Q: What does MS-B86bl give for Ti$_{6}$RuTeSe (space group P$\bar{6}$2c, No. 190) (remark: doubtful: it includes the strain energy of another functional's geometry)?
A: The energy per atom referenced to the P$\bar{6}$ atomic arrangement is 17.85 meV atom⁻¹.